First-principles data

When TiSi₂O₆ (space group C222) is calculated with SCAN, the calculated VBM–CBM gap is 4.58 eV.
We ran GGA-PBE on Al₂In₂AsSb₃ (space group Imm2) and found that its V/N is 25.6 A^3/atom.
We ran GGA-PBEsol on TaAlO₄ (space group P2/c) (remark: without LO-TO splitting) and found that its highest phonon wavenumber at q = 0 (without LO–TO splitting) is 845 cm⁻¹.
We ran GGA-PBEsol on BAlNSb (space group Pmm2) (3 GPa) and found that its V/N is 13.9 A^3/atom.
When AlBiLa₂O₆ (space group P4/mmm) is calculated with GGA-PBE, the calculated VBM–CBM gap is 0.00 eV.
When MgPb₂Se₂Te (space group P3̄m1) (uniaxial strain ∥ [0001]: +2.4%) is calculated with vdW-DF-C09 (remark: without LO-TO splitting), the highest phonon wavenumber at q = 0 (without LO–TO splitting) is 236 cm⁻¹.
We ran PET-OMat-S (machine-learned potential) on Hf2Zr3N5 (space group R-3m) and found that its formation energy from the elements is -1.82 eV atom⁻¹.
We ran PET-OMat-S (machine-learned potential) on SnAl₂PbO₆ (space group Fm3̄m) and found that its G_Hill is 77.31 GPa, its isotropic Young's modulus in the Voigt–Reuss–Hill (VRH) scheme is 197.9 GPa, its C11 is 226.8 GPa, its C12 is 111.5 GPa, its C44 is 94.12 GPa and its isotropic Poisson ratio (VRH) is 0.280.